Relaxed structures from a DFT study of the reaction H* + H* → H2(g) (recombinative desorption) at two neighbouring top atoms (Ga-H and Ga-H) on H-covered Al0.5Ga0.5N(0001); H on three top atoms in four

They can include metastable forms, forms that only their symmetry keeps from distorting, and reference structures, such as a clean host or a free molecule. Many lattices were held, and may come from another functional. Learned potentials proposed many of the starting structures, and made any amorphous part.

A slab (23 Al, 3 B, 9 F, 25 Ga, 18 H and 48 N atoms), relaxed in r2SCAN+rVV10 with the first 45 atoms held:
126
Lattice="10.8785 0 0 -5.4393 9.421 0 0 0 25" pbc="T T F"
F 3.048 1.156 6
F 8.353 2.062 6
F -0.523 3.063 6
F -2.391 4.296 6
F 2.914 5.202 6
F 4.916 6.203 6
F 3.048 7.436 6
F -2.525 8.343 6
F -0.523 9.344 6
B 3.626 0 6.457
B -1.813 3.14 6.457
B 3.626 6.281 6.457
H 9.065 0 6.987
H 0.906 1.57 6.987
H 6.346 1.57 6.987
H 3.626 3.14 6.987
H 0.906 4.71 6.987
H 6.346 4.71 6.987
H -1.813 6.281 6.987
H -4.533 7.851 6.987
H 0.906 7.851 6.987
N 3.626 0 7.997
N 9.065 0 7.997
N 0.906 1.57 7.997
N 6.346 1.57 7.997
N -1.813 3.14 7.997
N 3.626 3.14 7.997
N 0.906 4.71 7.997
N 6.346 4.71 7.997
N -1.813 6.281 7.997
N 3.626 6.281 7.997
N -4.533 7.851 7.997
N 0.906 7.851 7.997
Ga 1.813 0 8.61
Ga 7.252 0 8.61
Ga -0.906 1.57 8.61
Al 4.533 1.57 8.61
Ga 1.813 3.14 8.61
Ga 7.252 3.14 8.61
Al -0.907 4.71 8.61
Al 4.533 4.71 8.61
Al -3.626 6.281 8.61
Al 1.813 6.281 8.61
Al -0.907 7.851 8.61
Ga 4.533 7.851 8.61
N 4.591 1.58 10.496
N 1.79 3.176 10.538
N -0.888 4.666 10.5
N 4.534 4.716 10.477
N -3.647 6.321 10.482
N 1.758 6.28 10.503
N -0.849 7.844 10.49
N 9.922 1.565 10.566
N 7.273 3.104 10.563
N 4.547 7.9 10.568
N -3.647 9.392 10.553
N 1.817 9.414 10.557
Ga -1.804 6.276 11.148
Al 0.921 7.853 11.149
Al 9.053 0.006 11.167
Ga 0.89 1.573 11.182
Al 6.366 1.559 11.163
Al -1.813 3.14 11.16
Ga 3.631 3.141 11.171
Al 0.893 4.718 11.156
Ga 6.349 4.71 11.17
Ga 3.612 6.29 11.163
Al 6.339 7.851 11.162
Ga -1.797 9.419 11.157
N 9.021 0.003 13.041
N 6.393 1.563 13.045
N 0.898 4.712 13.045
N 0.961 7.849 13.032
N 6.346 7.84 13.036
N 3.641 0 13.109
N 0.926 1.619 13.109
N -1.838 3.19 13.072
N 3.601 3.176 13.104
N 6.308 4.675 13.102
N -1.798 6.243 13.079
N 3.598 6.231 13.132
Ga 1.783 0.001 13.734
Ga 4.566 1.612 13.721
Ga 9.967 1.56 13.709
Al 7.23 3.137 13.672
Al 1.809 3.168 13.734
Al -0.887 4.72 13.677
Al 4.535 4.686 13.717
Al 1.775 6.27 13.666
Ga -0.866 7.813 13.714
Ga 4.533 7.872 13.71
Al 1.812 9.417 13.712
Ga 7.245 6.268 13.773
N 7.208 3.104 15.567
N 1.792 3.178 15.589
N -0.868 4.726 15.574
N 4.534 4.694 15.607
N 1.738 6.289 15.564
N 1.813 9.415 15.578
N 1.843 0.002 15.686
N 9.961 1.516 15.665
N 4.565 1.557 15.675
N -3.623 6.279 15.674
N -0.87 7.869 15.669
N 4.523 7.906 15.667
Al 3.649 0.002 15.906
Ga 9.055 3.143 15.919
Ga 3.594 6.289 15.915
Al 9.01 0.002 16.337
Al 6.375 1.535 16.298
Al 0.912 4.704 16.282
Al 0.934 7.878 16.299
Ga 0.922 1.61 16.417
Ga 3.586 3.141 16.406
Ga 6.347 4.703 16.406
Ga -1.809 6.278 16.417
Ga -4.522 7.84 16.45
H 6.423 1.576 17.881
H 3.604 3.147 17.949
H 6.342 4.636 17.949
H 0.913 4.721 17.868
H 0.983 7.848 17.882
H 3.583 9.42 17.921
H 0.93 1.605 17.961
H -1.768 6.236 17.959
H 6.335 7.851 17.995

A slab (23 Al, 3 B, 9 F, 25 Ga, 18 H and 48 N atoms), relaxed in r2SCAN+rVV10 with the first 45 atoms held:
126
Lattice="10.8785 0 0 -5.4393 9.421 0 0 0 25" pbc="T T F"
F 3.048 1.156 6
F 8.353 2.062 6
F -0.523 3.063 6
F -2.391 4.296 6
F 2.914 5.202 6
F 4.916 6.203 6
F 3.048 7.436 6
F -2.525 8.343 6
F -0.523 9.344 6
B 3.626 0 6.457
B -1.813 3.14 6.457
B 3.626 6.281 6.457
H 9.065 0 6.987
H 0.906 1.57 6.987
H 6.346 1.57 6.987
H 3.626 3.14 6.987
H 0.906 4.71 6.987
H 6.346 4.71 6.987
H -1.813 6.281 6.987
H -4.533 7.851 6.987
H 0.906 7.851 6.987
N 3.626 0 7.997
N 9.065 0 7.997
N 0.906 1.57 7.997
N 6.346 1.57 7.997
N -1.813 3.14 7.997
N 3.626 3.14 7.997
N 0.906 4.71 7.997
N 6.346 4.71 7.997
N -1.813 6.281 7.997
N 3.626 6.281 7.997
N -4.533 7.851 7.997
N 0.906 7.851 7.997
Ga 1.813 0 8.61
Ga 7.252 0 8.61
Ga -0.906 1.57 8.61
Al 4.533 1.57 8.61
Ga 1.813 3.14 8.61
Ga 7.252 3.14 8.61
Al -0.907 4.71 8.61
Al 4.533 4.71 8.61
Al -3.626 6.281 8.61
Al 1.813 6.281 8.61
Al -0.907 7.851 8.61
Ga 4.533 7.851 8.61
N 4.592 1.582 10.492
N 1.789 3.178 10.539
N -0.892 4.668 10.499
N 4.534 4.718 10.478
N -3.649 6.322 10.483
N 1.759 6.284 10.502
N -0.848 7.843 10.487
N -3.65 9.392 10.549
N 9.921 1.566 10.567
N 7.273 3.106 10.566
N 4.546 7.901 10.57
N 1.817 9.417 10.558
Ga 3.641 0 11.146
Al 0.889 4.724 11.145
Ga -1.806 6.28 11.148
Al 9.053 0.007 11.169
Ga 0.889 1.571 11.179
Al 6.365 1.561 11.165
Al -1.813 3.141 11.162
Ga 3.633 3.141 11.167
Ga 6.348 4.711 11.173
Ga 3.612 6.29 11.166
Al 0.919 7.857 11.15
Al 6.338 7.853 11.164
N 9.024 0.007 13.047
N 6.392 1.566 13.048
N 0.891 4.727 13.03
N 6.347 7.844 13.038
N 0.958 7.857 13.035
N 3.64 0.004 13.085
N 0.928 1.617 13.107
N -1.836 3.19 13.078
N 3.602 3.175 13.1
N 6.306 4.675 13.108
N 3.598 6.23 13.141
N -1.803 6.25 13.079
Ga 1.801 0.002 13.736
Al 7.252 0.001 13.712
Ga 4.557 1.599 13.722
Ga 9.975 1.561 13.717
Al 7.23 3.137 13.675
Al 1.802 3.181 13.695
Al -0.891 4.728 13.671
Al 4.532 4.679 13.724
Al 1.771 6.278 13.663
Ga -0.878 7.83 13.715
Ga 4.536 7.874 13.712
Ga 7.242 6.27 13.772
N 1.768 3.222 15.542
N 7.26 0 15.583
N 7.214 3.105 15.574
N -0.876 4.738 15.57
N 4.528 4.683 15.628
N 1.734 6.304 15.566
N 4.569 1.541 15.668
N 9.977 1.517 15.691
N 7.246 6.278 15.678
N -0.876 7.874 15.66
N 4.521 7.904 15.673
N -3.582 9.411 15.683
Ga -1.815 3.146 15.919
Ga 3.59 6.284 15.912
Al -1.786 9.419 16.032
Al 9.015 0.002 16.344
Al 6.373 1.54 16.291
Al 0.901 4.724 16.271
Al 0.925 7.889 16.281
Ga 0.978 1.628 16.416
Ga 3.547 3.105 16.411
Ga 6.346 4.699 16.411
Ga -1.813 6.287 16.402
Ga -4.527 7.842 16.445
H 6.387 1.573 17.88
H 0.907 4.731 17.859
H -1.77 6.259 17.95
H 0.908 7.89 17.872
H 3.573 9.403 17.93
H 6.357 4.64 17.957
H -4.533 7.864 17.994
H 3.43 0.13 18.091
H -1.393 9.094 18.065
